Simulation summary

According to HSE06, monoclinic AgCrOF5 (No. 8) has a calculated smallest direct gap of 2.34 eV.
At the r2SCAN+rVV10 level, triclinic ZrCCl8 (No. 2) shows a formation energy of -1.20 eV per atom.
According to r2SCAN, Cs2LiLuCl6 (Fm-3m) has an atomic volume of 28.2 A^3/atom.
According to r2SCAN, orthorhombic KNaCoN (potassium sodium cobalt nitride) (No. 47) has a mass density of 2.32 g/cm3, a ΔE vs. competing phases of 22 meV atom⁻¹ and a cohesive energy of 2.93 eV per atom.
At the r2SCAN level, hexagonal Li7Ni2N3 (lithium nickel nitride) (No. 191) shows an atomic volume of 10.8 A^3/atom.
According to r2SCAN, orthorhombic Y-Ga compound YGa (No. 63) has a mass density of 5.51 g/cm3, a cohesive energy of 4.24 eV per atom and a DOS at E_F of 0.53 per eV per atom.
At the r2SCAN level, orthorhombic cesium peroxide (No. 64) shows a total magnetic moment per atom of 0.00 Bohr magnetons per atom.
According to HSE06, tetragonal magnesium hydride (No. 141) has a calculated smallest direct gap of 5.80 eV.
At the HSEsol level, cubic Cs2KTlCl6 (cesium potassium thallium chloride) (No. 225) shows an atomic volume of 33.3 A^3/atom.
At the r2SCAN level, Mn8Ni5Rh3 (Pm-3m) shows a total magnetic moment per atom of 2.32 Bohr magnetons per atom.
According to HSE06, CsCl-type silver bromide has a formation energy of -0.30 eV per atom. Measurements on AgBr (Fm-3m) find a formation enthalpy of -99.2 kJ/mol, or -0.514 eV/atom (298 K).
According to an estimate of Eu²⁺'s light (r2SCAN+U ΔSCF and a learned potential's force constants), monoclinic Sr4Lu6O13 (strontium lutetium oxide) (No. 11) has an estimated Stokes shift of the Eu²⁺ emission of 0.76 eV and a predicted full width at half maximum of Eu²⁺ emission at 300 K of 361 meV.
According to HSE06, orthorhombic Ag2Hg3S4 (silver mercury sulfide) (No. 50) has a calculated smallest direct gap of 2.50 eV.
At the PBEsol level, hexagonal dimanganese phosphide (No. 189) shows a total magnetic moment per atom of 0.27 Bohr magnetons per atom.
At the r2SCAN level, LiMn4N5 (I4/m) shows a total magnetic moment per atom of 0.00 Bohr magnetons per atom.
At the PBEsol+DMFT at 600 K level, cubic cesium manganese chloride shows a percentage of magnetic-ion-derived states at the poorer edge of the DMFT gap E_g, reported as 0 if E_g is zero or set by a wide band of 0.0 % and an average long-lived magnetic moment of the Mn atoms from DMFT of 4.9 μB.